First-principles data

formula; symmetry; theory; result
rhombohedral Ti2GaN; R-3m; r2SCAN meta-GGA; volume 12.9 Å³/atom
tetragonal MgPd2; I4/mmm; r2SCAN meta-GGA; resistivity times mean free path along worst axis 10.4 ×10⁻¹⁶ Ω m²